Calculated properties

harmonic transition-state theory on r²SCAN+rVV10//rev-vdW-DF2 predicts that the reaction CH3NCH2* → CH3NCH* + H* on N-terminated ε-TaN(10-11) (remark: the same calculation in rev-vdW-DF2 missed its lab check on barriers) has a log₁₀ of the forward rate constant kf (s⁻¹) at 200 °C of 8.3, a log₁₀ of the forward rate constant kf (s⁻¹) at 300 °C of 9.1, a log₁₀ of the forward rate constant kf (s⁻¹) at 400 °C of 9.7, a log10 of the reverse rate coefficient in s⁻¹ per surface site at 300 °C, for unit coverages of the reacting species of 1.6 and a log10 of the reactive sticking probability at 300 °C of 0.0.
PBE0-D3(BJ)/SMD//B3LYP-D4 predicts that the aqueous cleavage of the Si-N bond of Si(NH2)3-N(SiH3)2 (a cluster model of silicon nitride) by water (helped by NH3) (3 further explicit waters, etchant at 1 mol/L, associative path) (remark: this method missed its lab check; the change with temperature is unreliable; ωB97M-V's Si-N barriers are far below those from measured etch rates) has a log10(k_Eyring/s⁻¹) per bond at 80 °C with 1 mol/L etchant of 2.0.
transition-state theory on r²SCAN+rVV10 gives the reaction RuO4 → RuO4* (in which the surface's N-Si bond parts) on amorphous Si3N4 with 4.3 F and 4.3 NH per nm² (1.16 nm² cell, gas at 10 Pa) (remark: this method missed its lab check on sticking probabilities; its edge-sharing tetrahedra may be unusually reactive; one patch of a glass that a learned potential made; the slab has a lower form; with estimated vibrations) a log10(ν / s⁻¹) of the reaction out of the adsorbed state at 250 °C of 11.1 and a log10(k/s⁻¹) from the adsorbed state at 250 °C of 0.0.
DFT-r2SCAN predicts that an O atom (bonded to 3 Ga; 3.86 Å from the defect) at interstitial H (charge -1; as H on metal; nearest metals In at 1.8 Å, Zn at 2.2 Å, Zn at 2.9 Å, Zn at 2.9 Å and Ga at 3.1 Å) in a-InGaZnO (In:Ga:Zn = 1:3:2) (remark: not checked against measurements; a learned potential made the glass; usually not the lowest form at this charge; includes a lasting rearrangement of the glass; without the cell's charged background, about 0.2 eV higher per unit of positive charge; with the core hole its sign may differ) has an O 1s binding energy shift without final-state effects, relative to the O average in the defect-free film of 0.18 eV and an O 1s binding energy shift without final-state effects, relative to the same atom in the absence of the defect of -0.15 eV.